Simulation summary

Si, Ti(i), charge +2, spin 1, about C3v symmetry, nucleus: Si with 4 Si at 2.34 to 2.42 Å and 1 Ti at 2.51 Å, 2.51 Å from the atom with the most spin by HSE06 (remark: the isotropic part lacks core polarization) -> A_iso(²⁹Si) 4.67 MHz, anisotropic part b of the silicon-29 hyperfine interaction (where A∥ = a + 2b) 0.44 MHz